First-principles data

Within DFT (r2SCAN), interstitial C in Nb3Ge2 (P4/mbm) is found to have an interstitial carbon binding energy of -0.69 eV, a volume occupied by a single inserted C atom of 5.2 Å^3 and a total magnetic moment of the cell with one extra C atom relative to the pristine cell of 0.00 Bohr magnetons. Within r2SCAN+rVV10, Cu$_{2}$MnGeTe$_{4}$ (I-42m) is found to have a maximum on-site magnetic moment of 4.32 Bohr magnetons, a magnetisation μ$_{0M}$ of 0.00 T and an energetic preference for ferromagnetism over the lowest-lying alternative ordering of -14 meV per magnetic atom.